[r2SCAN] La5Tl2Bi2 [Cmce]: V/N = 34.8 Å³ per atom
[a fit to the RPA's screening (on r²SCAN's bands)] BiSb3Te6 [No. 160]: range-separation parameter μ = 1.16 Å⁻¹
[the study of adsorption in BEEF-vdW (on RPBE's structures)] Sn4Ti7 [No. 166], (02-21) slab: BEEF-vdW ensemble uncertainty in the Cl adsorption energy = 0.15 eV
[r2SCAN] CuGa2Pt2Tb [No. 65]: bulk modulus K = 148 GPa
[HSE06+D3] CuPt-ordered GaAlAs2 [R3m]: V/N = 22.1 Å³ per atom
[HSE06] Bi6CoO12 [No. 2]: calculated energy band gap = 0.97 eV
[r²SCAN+rVV10] Bi2Ca3O [No. 55], (010) slab: E_surf = 0.64 J/m2
[r²SCAN+rVV10] Ta2Te [No. 129]: energy of exfoliation = 32.1 meV Å⁻², exfoliation energy E_exf (dispersion term omitted) = 9.96 meV Å⁻²
[DD-r²SCANH with spin-orbit coupling] CsLi2PSe4 [No. 121]: lowest direct band-to-band transition energy minus band gap in DD-r2SCANH = 0.01 eV
[r2SCAN] Ir2Ni [No. 71]: modulus of rigidity (G) = 170 GPa, Young's modulus of elasticity = 435 GPa
[r²SCAN+rVV10] Sr3Ga3TaSi2O14 [P321]: ρ = 5.16 g/cm^3, E_compound − E_competing phases = -21 meV atom⁻¹, cohesion energy = 6.11 eV per atom [experimental value: density 5.12 g/cm³ (langasite type, single crystal, 298 K)]
[r2SCAN] Hf5N4 [No. 164], no spin: ρ = 13.61 g/cm^3, cohesion energy = 7.39 eV per atom, N(EF) = 0.307 per eV per atom
[r2SCAN] Ba4O9Ta2 [No. 176], (10-10) slab: E_surf = 0.86 J/m2
[the study of a defect (r²SCAN+rVV10, against HSE06's band edges)] Bi7RhBr8 [P21/c], interstitial S: defect formation energy (DFE) with EF at the center of the band gap, under defect-favoring growth conditions = 1.09 eV, midgap interstitial formation energy E_form relative to the elemental phase = 0.21 eV
[r2SCAN] CdMg2S5Zn2 [No. 119]: V/N = 21.8 Å³ per atom
[derived from HSE06, and from the study of self-trapping (r²SCAN, with the carrier's self-interaction removed), with any spin-orbit correction] ZrSnO4 [P2/c]: calculated electron polaron level relative to the valence band maximum, with any spin-orbit correction to Eg = 3.80 eV